Simulation summary

compound; symmetry; case; functional; remark; result
Ba2SrSb2; P-3m1; (11-20)-oriented surface, d_slab = 8.6 Å; HSE; -; theoretical Eg 0.88 eV
CGe3; Pmmn; -; MACE-MPA-0 (machine-learned potential); doubtful: it relaxed to a cell whose proportions differ from the given one's by over 8%; K0 121 GPa
Nb8Fe; Fmmm; -; HSE; doubtful: it includes the strain energy of another functional's geometry; formation energy 0.15 eV atom⁻¹
Mn5NiS8; I-4m2; Zn_Mn (4-fold site), 1 out of 10; MACE-MPA-0 (machine-learned potential); -; substitution energy -0.30 eV
Ag7In6; R-3m; (10-11) surface, 14.4 Å film; HSE; -; theoretical Eg 0.00 eV
Pd4CuNiIn6; I4/mmm; -; r²SCAN; -; "density 10.12 g/cm³; avg. NN distance rNN 2.785 Å; a-axis length 4.593 Å; c lattice constant 19.23 Å; mean Cu–neighbor distance (14 nearest neighbors) 2.959 Å; mean Ni–neighbor distance (14 nearest neighbors) 2.953 Å"
Ta5AlSi2; Fmmm; Pb substituting for Al, 1 in 4; rMS-RPBEl; -; DOS near EF (about ±0.4 eV) 0.299 states/eV per atom
L12 Pt3Al; -; Na_Al, 1 out of 8; DFT-LDA; -; DOS near EF (about ±0.4 eV) 0.644 states/eV per atom
Mg3CdZn2Se6; Cm; neutral V_Mg (site 1 of 3), 36 atoms/cell; r2SCAN+D3(BJ)-ATM; doubtful: the moment doesn't fit the electron count, so bands are partly filled on this k-mesh; "M_tot per cell 1.748 Bohr magnetons; max. atomic spin moment ms 0.251 Bohr magnetons"
alpha-NiMoO4; C2/m; W substituting for Mo (site 1 of 2), 25% W; vdW-DF; -; "M_tot per cell 8 Bohr magnetons; max. atomic spin moment ms 1.577 Bohr magnetons"
CaMgSb2; -; thin (100)-oriented layer, ~9 Å slab cut parallel to {100} of the tetragonal parent structure, with Zn occupying the outermost Mg sites; DFT-LDA; -; theoretical Eg 0.16 eV
In6P5As; Pmm2; neutral V_In (site 2 of 4), relative to the pure elements, supercell of 24 atoms; LAK; doubtful: it includes the strain energy of another functional's geometry; formation enthalpy 5.05 eV
Na2MnSiSe4; P-4; -; PBEsol+DMFT; -; "largest lasting magnetic moment of any d shell in the paramagnetic regime 4.791 Bohr magnetons; max. instantaneous d moment 4.813 Bohr magnetons"
Mg2TeSe; P4/mmm; -; MS1; -; cell volume per atom 23.6 A^3/atom
Pd7ZnSb2As2; I4/mmm; (100)-oriented surface, d_slab = 8.0 Å; GAM; -; theoretical Eg 0.00 eV
Cs2PdAuO4; Amm2; (010)-oriented surface, d_slab = 7.8 Å; GGA-PBEsol; -; DOS near EF (about ±0.2 eV) 0.730 states/eV per atom
In4SbTe3; I4/mmm; (100)-oriented surface, d_slab = 9.2 Å; GGA-PBEsol; doubtful; DOS near EF (about ±0.2 eV) 0.393 states/eV per atom
Nb5W3; P4/mmm; (110)-oriented surface, d_slab = 11.4 Å; HSE; -; work function Φ 4.69 eV
InSnTe; R-3m; 2D form, 1 layer thick; rev-vdW-DF2; -; energy of cleavage 0.24 J/m^2
Ti2CSb; R-3m; N_C, 1 out of 7; LDA+SOC; -; DOS near EF (about ±0.4 eV) 0.826 states/eV per atom
ScTe; P63/mmc; Ta_Sc, 1 out of 16; optB88-vdW; doubtful: it includes the strain energy of another functional's geometry; substitution energy 3.30 eV
Ba2Pt6GaGe; R-3m; neutral Ga_Pt, 30 atoms/cell; HSE; -; DOS near EF (about ±0.4 eV) 0.327 states/eV per atom
CaMnNiP2; I-4m2; neutral V_P, 25 atoms/cell; GGA-PBEsol; -; "DOS near EF (about ±0.4 eV) 0.614 states/eV per atom; spin polarisation in the vicinity of the Fermi level -0.97 %; M_tot per cell 5.128 Bohr magnetons; max. atomic spin moment ms 2.685 Bohr magnetons"
NaAcTe2; R-3m; (11-20)-oriented surface, d_slab = 7.1 Å; HSE; -; ionization potential (IP) 4.48 eV
PbZrO3; Pbam; S_O (site 5 of 5), 1 out of 24; optB86b-vdW; -; "theoretical largest Eg near the Fermi energy 2.454 eV; theoretical energy gap between occupied and unoccupied states 2.454 eV"
NiCu; R-3m; -; DFT-LDA; -; "DOS near EF (about ±0.2 eV) 1.132 states/eV per atom; Fermi-surface average of vF 2.628 10⁵ m/s; spin polarisation in the vicinity of the Fermi level -58.54 %; max. atomic spin moment ms 0.396 Bohr magnetons"
GaAlSe3; -; neutral Al_Ga in a sheet, relative to the pure elements, supercell of 30 atoms; GGA-PBEsol; -; formation enthalpy -0.60 eV
La4GeBiTe2; P2/m; Mo substituting for Bi, 1 in 4; PET-MAD-S 1.6 (machine-learned potential); -; substitution energy 5.42 eV
BaPd2InAl; P4/nmm; (100)-oriented surface, d_slab = 9.1 Å; GGA-PBEsol; -; surface formation energy 0.86 J/m^2
Hf2RuAu6; C2/m; (001)-oriented surface, d_slab = 6.2 Å; GGA-PBEsol; -; DOS near EF (about ±0.2 eV) 0.659 states/eV per atom
Cd3Ga2GeO8; Cm; neutral V_Cd (site 3 of 3), relative to the pure elements, supercell of 28 atoms; SevenNet-0 (machine-learned potential); -; formation enthalpy 4.42 eV
ZrPdSb; Pnma; (001)-oriented surface, d_slab = 11.9 Å; HISS; -; work function Φ 3.74 eV